- rhombohedral MgAu2PbSn2(11-20) (space group R3m), 4.6 Å thin film: DFT (r2SCAN) (remark: doubtful: it includes the strain energy of another functional's geometry) surface energy γ 0.60 J m-2
- NbSeTe (space group P-6m2), neutral O interstitial, 24-atom cell: PBE+D3(BJ) maximum host-atom displacement 0.125 Å
- tetragonal lithium indium oxide (space group P4/nmm), Li(i) (q = 0), biaxial ε∥ = +1.5%, (001) plane in the ordered lattice's basis, cell size 32 atoms, μi at pure-element values: PBE+D3(BJ) formation energy -1.47 eV
- FeAs2 (space group Pnnm), neutral H interstitial, 24-atom cell: DFT (PBEsol) maximum host-atom displacement 0.084 Å